product complex of the gas-phase protolysis Pt(MeCp)(CH3)3 + CH3SH → Pt(CH3S)(CH3)3 + MeCpH, singlet; MeCpH: 1-methylcyclopentadiene
functional: ωB97X-D3(BJ)
Pt-C distance (bond that the reaction breaks): 2.51 Å
Pt-C Mayer bond order (bond that the reaction breaks): 0.49
H-S distance (bond that the reaction breaks): 4.80 Å
H-S Mayer bond order (bond that the reaction breaks): 0.00
Pt-S distance (bond that the reaction forms): 2.32 Å
Pt-S Mayer bond order (bond that the reaction forms): 0.89

gas-phase protolysis Pt(CH3)2(cod) + CH3CH(CH3)OH → Pt(CH3CH(CH3)O)(CH3)(cod) + CH4, cod: 1,5-cyclooctadiene
functional: ωB97X-D3(BJ)
Pt-C distance (reacting bond in the first reactant): 2.06 Å
Pt-C Mayer bond order (reacting bond in the first reactant): 0.93
Hirshfeld charge on the Pt in the first reactant: 0.36 e
H-O distance (reacting bond in the second reactant): 0.96 Å
H-O Mayer bond order (reacting bond in the second reactant): 0.98